Task: estimate the HSE result for Lu3TaO7 [C2221].
Answer: calculated band gap 5.05 eV

Q: What does r²SCAN give for Ge₂TeY₃ [Pmmn]?
A: The calculated band gap is 0.00 eV.

Task: estimate the r2SCAN+rVV10 result for BeNaP [P6₃/mmc].
Answer: calculated band gap 1.76 eV

Task: estimate the r2SCANh result for wurtzite GaAs [P63mc].
Answer: calculated band gap 1.50 eV
As measured, GaAs (phase not stated) has a band gap of 1.43 eV (E0 gap).